[DFT (PBEsol)] (101) surface of α-cristobalite SiO₂ with 4.9 Q³ silanols/nm², band of the Si-O stretch of OH bonded to Si (mixed with the bend of OH bonded to Si; motion of the slab's own bonds; the lower in wavenumber of 2 such; one mode per cell) at the reacting site before the step O-MoCl4* + SiH4 → O-MoHCl3* + SiH3Cl (earlier: MoCl5 binds at O-H and loses Cl as HCl), 1.6 nm² surface cell: mean length of the stretching bonds = 1.633 Å
[HSE06 hybrid DFT] ZrSiO4 in I41/amd, vacancy of Si, charge 0, spin 1, about C1 symmetry, nucleus: O with 1 Si at 1.63 Å and 2 Zr at 2.16 to 2.24 Å, 3.32 Å from the atom with the most spin (remark: a lower, rearranged state exists; the state is in doubt): principal ¹⁷O hyperfine value (smallest in size) = -0.17 MHz, principal ¹⁷O hyperfine value (middle in size) = -0.18 MHz, principal ¹⁷O hyperfine value (largest in size) = -4.20 MHz, core-polarization part of the isotropic ¹⁷O hyperfine coupling = 0.89 MHz